Within PBEsol, UCuGe (P-6m2) is found to have a calculated band gap of 0.00 eV.
Within PBEsol, Na$_{3}$ClBr$_{2}$ (#164) is found to have an elastic Debye temperature of 238.3 K.
Co2Ni2Cu3 (Imm2) (at 4 GPa) was studied in PBEsol, where its density of states within about 0.2 eV of the Fermi level equals 1.048 states/eV per atom, its spin polarisation near the Fermi level equals -66.39 % and its largest spin moment on one atom equals 1.643 μB.
Cs2AgSnBr5Cl (I4mm) was studied in LDA, where its energy of formation equals -1.51 eV per atom.
Within PBEsol, Hg$_{3}$Zn$_{3}$Se$_{4}$Te$_{2}$ (#156) is found to have a lattice constant a of 4.256 Å, a lattice constant c of 20.97 Å, a density of 6.913 g/cm³ and a mean distance to the nearest neighbour of 2.554 Å.
MnSn$_{2}$O$_{2}$Cl$_{2}$ (#12) (spiral magnetic structure, 120° turn angle) was studied in LDA+U, where its net moment equals 0.00 μB per atom.
Within r2SCAN, intermetallic AgIn$_{8}$ (#139) (2 GPa) is found to have a density of states within about 0.2 eV of the Fermi level of 0.401 states/eV per atom.
Within HSE06, Cu$_{2}$HfSSe$_{2}$ (#12) (+2.4% uniaxial strain parallel to [010]) is found to have a calculated smallest direct gap of 1.820 eV, an energy relative to the unstrained cell of 2.926 meV/atom and a uniaxial stress, positive in tension of 2.096 GPa.
Mo$_{2}$O$_{2}$ICl$_{7}$ (#1) (0.5 GPa) was studied in r2SCAN+rVV10, where its lattice constant a equals 6.209 Å, its lattice constant b equals 6.411 Å, its lattice constant c equals 7.899 Å, its density equals 3.542 g/cm³, its mean distance to the nearest neighbour equals 2.130 Å and its shortest distance from Cl to its first shell of neighbours equals 2.289 Å.
Within HSE06, rhombohedral HgPtF6 (R-3) (uniaxially strained by -0.8% along [0001]) is found to have a mean transverse strain of 0.422 %.
Within rigid-ion Morse (force field), Sr$_{2}$TiSnO$_{6}$ (strontium titanium tin oxide) (#25) (remark: doubtful) is found to have a volume of 12.8 Å³ per atom.
Within PBEsol, EuCd2Sb2 (#164) is found to have an energy of formation of -0.49 eV per atom.
Within r2SCAN, BaZrNi2Sb2 (R3m) is found to have a density of states within about 0.2 eV of the Fermi level of 0.297 states/eV per atom.
Within LAK, Ti2Pt3Ni3 (Pmmm) (remark: doubtful: the average over energy may be far from the value at the Fermi level itself, and can even change the other way) is found to have a density of states within about 0.2 eV of the Fermi level of 0.288 states/eV per atom.
BaZn$_{2}$As$_{2}$ (barium zinc arsenide) (#164) was studied in PBEsol, where its median energy of the optical transitions equals 2.857 eV.
Ca$_{3}$CuN$_{2}$O (#123) was studied in HSE06, where its energy of formation equals -1.15 eV per atom.